Simulation summary

Within r2SCAN meta-GGA, Ta12MoO33 [No. 5] is found to have a distance to the convex hull of 0.0 meV/atom, an atomisation energy per atom of 7.25 eV per atom, a ρ_calc of 7.31 g/cm3 and a formation energy per atom including spin-orbit coupling of -3.011 eV per atom. Within r2SCAN+rVV10, Y2BiSb [No. 166] is found to have a formation energy per atom of -1.3 eV per atom. Sr2MnPt2 [No. 71] was studied in r2SCAN meta-GGA, where its electric field gradient (EFG) Vzz at strontium nuclei equals -5.94 ×10²¹ V/m², its asymmetry parameter η of the Sr EFG tensor equals 0.94, its magnitude of e²qQ/h at the Sr site equals 43.8 MHz, its Sr NQR frequency ν_NQR (highest line) equals 6.75 MHz, its electric field gradient (EFG) Vzz at manganese nuclei equals 8.19 ×10²¹ V/m² and its asymmetry parameter η of the Mn EFG tensor equals 0.90. DyMg3 [No. 225] was studied in r2SCAN meta-GGA, where its incompressibility equals 43 GPa. Within r2SCAN meta-GGA, ZnGa2 [No. 139] is found to have a formation energy per atom of 0.1 eV per atom. VPdAsO [No. 129] was studied in r2SCAN meta-GGA, where its first-neighbor distance r(V–O) equals 2.03 Å and its first-neighbor distance r(Pd–As) equals 2.55 Å. Ba3Sb2O8 [No. 166] was studied in r2SCAN meta-GGA, where its first-neighbor distance r(Sb–O) equals 1.87 Å and its first-neighbor distance r(Ba–O) equals 2.54 Å. Within r2SCAN meta-GGA, Pt5ZnGa2 [No. 65] is found to have a shear elastic modulus of 77.8 GPa, an elastic modulus of 209 GPa, a negative ratio of transverse to axial strain of 0.34, a ρ_calc of 16.7 g/cm3, a bulk modulus of elasticity of 218 GPa and a universal elastic anisotropy index of 0.37.